Calculated properties

According to DFT-LDA, a CoNiZr$_{2}$(010) slab (P2$_{1}$/m, No. 11) (4.0-Å-thick slab) (remark: doubtful: it includes the strain energy of another functional's geometry) has an E$_{surf}$ of 2.2 J m⁻².

At the HSEsol level, a La$_{4}$Mg$_{3}$Y(110) slab (P4/mmm, No. 123) (10.9-Å-thick slab) (remark: doubtful: it includes the strain energy of another functional's geometry) shows an E$_{surf}$ of 0.9 J m⁻².

According to PET-OMat-S (machine-learned potential), an AuCoO$_{2}$(11$\bar{2}$0) slab (R$\bar{3}$m, No. 166) (7.2-Å-thick slab) has an E$_{surf}$ of 1.0 J m⁻².

According to DFT-LDA, a GaIn$_{2}$Mg$_{3}$(010) slab (Cmmm, No. 65) (13.6-Å-thick slab) (remark: doubtful: it includes the strain energy of another functional's geometry) has an E$_{surf}$ of 0.7 J m⁻².

At the DFT (PBEsol) level, a C$_{4}$NbTa$_{2}$Ti(100) slab (I$\bar{4}$m2, No. 119) (11.0-Å-thick slab) shows an E$_{surf}$ of 1.9 J m⁻².

At the DFT (PBEsol) level, an AsBeHSr(11$\bar{2}$0) slab (P3m1, No. 156) (4.0-Å-thick slab) shows an E$_{surf}$ of 0.9 J m⁻².

According to DFT (PBEsol), an O$_{4}$RuY(001) slab (P2$_{1}$/c, No. 14) (7.2-Å-thick slab) has an E$_{surf}$ of 1.1 J m⁻².

At the r2SCAN meta-GGA level, the U2N2Te (101) surface (I4/mmm) (d_slab = 7.3 Å) (remark: doubtful: it includes the strain energy of another functional's geometry) shows an E$_{surf}$ of 1.1 J m⁻².

According to N12, a Cu$_{2}$Mg$_{4}$Zn(0001) slab (R$\bar{3}$m, No. 166) (7.0-Å-thick slab) has an E$_{surf}$ of 1.0 J m⁻².

At the DFT-LDA level, the (001) surface of rock-salt YSe (Fm-3m) (5.7 Å film) (remark: doubtful: it includes the strain energy of another functional's geometry) shows an E$_{surf}$ of 0.7 J m⁻².

At the MACE-MPA-0 (machine-learned potential) level, an Al$_{5}$Si(10$\bar{1}$0) slab (P$\bar{6}$2m, No. 189) (12.7-Å-thick slab) shows an E$_{surf}$ of 0.9 J m⁻².

At the HSEsol level, the (110) surface of MgSc2Zn (P4mm) (4.4 Å film) (remark: doubtful: it includes the strain energy of another functional's geometry) shows an E$_{surf}$ of 1.1 J m⁻².

At the r²SCAN+SOC level, an IrPtSc$_{2}$(110) slab (P4/mmm, No. 123) (9.1-Å-thick slab) (remark: doubtful: it includes the strain energy of another functional's geometry) shows an E$_{surf}$ of 1.6 J m⁻².

At the DFT-LDA level, an ordered Cd$_{0.75}$Hg$_{0.25}$S$_{0.75}$Se$_{0.25}$(010) slab (Cm, No. 8) (6.3-Å-thick slab) (remark: doubtful: it includes the strain energy of another functional's geometry) shows an E$_{surf}$ of 0.5 J m⁻².

At the HSE06 hybrid DFT level, a Ge$_{2}$ScY$_{2}$(100) slab (P4/mbm, No. 127) (10.9-Å-thick slab) (remark: doubtful: it includes the strain energy of another functional's geometry) shows an E$_{surf}$ of 1.6 J m⁻².

According to WC, the (101) surface of Ba3Lu2O6 (I4/mmm) (8.4 Å film) (remark: doubtful: it includes the strain energy of another functional's geometry) has an E$_{surf}$ of 0.8 J m⁻².